{"compound": "TiNbAl₄", "space_group": "F4̄3m", "method": "MACE-MPA-0 (machine-learned potential)", "atomic volume [Å3/atom]": 16.1}
{"compound": "K₃AuC₄N₄", "space_group": "R3c", "method": "PET-OMat-S (machine-learned potential)", "wavenumber of the lowest-lying optical phonon at the Brillouin zone centre (negative if imaginary) [1/cm]": 17.55}
{"compound": "Li2HgCl3I", "space_group": "P1", "method": "DD-r²SCANH", "calculated minimum direct band gap [eV]": 4.997}
{"compound": "MgGa₂Se₄", "space_group": "R3̄m", "method": "r²SCAN+D3(BJ)", "reciprocal of the direction-averaged inverse hole effective mass [m_e]": 0.700}
{"compound": "FeRh₂In", "space_group": "P4/mmm", "system": "-1.5% uniaxial strain parallel to [100]", "method": "GGA-PBEsol", "remark": "without LO-TO splitting", "highest optical phonon frequency at Γ [1/cm]": 227}
{"compound": "Sc2InAl2GaN6", "space_group": "Pm", "method": "SevenNet-l3i5 (machine-learned potential)", "atomic volume [Å3/atom]": 10.5}
{"compound": "Pb₂Si", "space_group": "I4̄m2", "method": "PET-OMat-S (machine-learned potential)", "Hill-averaged shear modulus GH [GPa]": 10.54, "E_VRH [GPa]": 28.78, "single-crystal elastic constant C11 [GPa]": 53.13, "single-crystal elastic constant C12 [GPa]": 24.26, "single-crystal elastic constant C13 [GPa]": 29.81, "single-crystal elastic constant C33 [GPa]": 47.85}
{"compound": "Hf₄CN₂", "space_group": "I4̄m2", "method": "GGA-PBEsol", "electronic density of states near the Fermi level (within about 0.2 eV) [states/eV per atom]": 0.565, "Hill-averaged shear modulus GH [GPa]": 113.2, "E_VRH [GPa]": 291.6, "single-crystal elastic constant C11 [GPa]": 370.6, "single-crystal elastic constant C12 [GPa]": 207.8, "single-crystal elastic constant C13 [GPa]": 116.0}
{"compound": "Ti₃NiN", "space_group": "Cmcm", "system": "at the lattice parameters of Zr₃NiN", "method": "PET-OMat-S (machine-learned potential)", "wavenumber of the lowest-lying optical phonon at the Brillouin zone centre (negative if imaginary) [1/cm]": 80.75}
{"compound": "LiBa2AgSb2", "space_group": "P-6m2", "method": "GGA-PBEsol", "atomic volume [Å3/atom]": 30.5}
{"compound": "Pt₂RhCu₃", "space_group": "P4/mmm", "method": "GGA-PBEsol", "wavenumber of the lowest-lying optical phonon at the Brillouin zone centre (negative if imaginary) [1/cm]": 65.86}
{"compound": "Ca₂Au₂PSb", "space_group": "P3m1", "system": "pressurized to 2 GPa", "method": "vdW-DF-cx", "calculated band-gap energy [eV]": 0.00}
{"compound": "HfZrC", "space_group": "Pmn2₁", "method": "r²SCAN+SOC", "electronic density of states near the Fermi level (within about 0.2 eV) [states/eV per atom]": 0.583}
{"compound": "Ag₂CdGeTe₄", "space_group": "I4̄", "method": "HSE", "calculated band-gap energy [eV]": 0.80}
{"compound": "Sr₂PtCuAs₂", "space_group": "P6̄m2", "method": "WC", "formation energy [eV/atom]": -0.92}
{"compound": "Au₂AgNiIn₂", "space_group": "C2", "system": "biaxially strained by +3% in the (010) plane", "method": "PET-OMat-S (machine-learned potential)", "wavenumber of the lowest-lying optical phonon at the Brillouin zone centre (negative if imaginary) [1/cm]": 31.60}
{"compound": "Sn₄HfS₄Se₆", "space_group": "P3m1", "method": "rVV10", "single-crystal elastic constant C13 [GPa]": 16.45, "single-crystal elastic constant C33 [GPa]": 34.29, "single-crystal elastic constant C44 [GPa]": 8.68, "Poisson's ratio νH in the Hill approximation": 0.273}
{"compound": "NbZrAg", "space_group": "I4mm", "method": "PET-OMat-S (machine-learned potential)", "formation energy [eV/atom]": 0.05}
{"compound": "Ru2Si", "space_group": "Fm-3m", "method": "DFT-LDA", "remark": "without LO-TO splitting", "highest optical phonon frequency at Γ [1/cm]": 411}
{"compound": "CaAgGaSe2S", "space_group": "P1", "method": "HSE", "formation energy [eV/atom]": -1.08}
{"compound": "Pb₆S₃Se₂Te", "space_group": "C2/m", "method": "HSE", "calculated minimum direct band gap [eV]": 0.852}
{"compound": "Cs₂CaH₂F₂", "space_group": "I4/mmm", "system": "pressurized to 1 GPa", "method": "PET-MAD-S 1.6+D3(BJ) (machine-learned potential)", "remark": "without LO-TO splitting", "highest optical phonon frequency at Γ [1/cm]": 1018}
{"compound": "K2NiF4-type Ca₂SiO₄", "system": "biaxially strained by +1% in the (100) plane", "method": "r²SCAN", "strain energy per atom [meV/atom]": 1.972, "mean in-plane stress σ∥ (positive = tensile) [GPa]": 3.251}
{"compound": "CsCaSb", "space_group": "P4/nmm", "method": "optB88-vdW", "calculated minimum direct band gap [eV]": 1.804}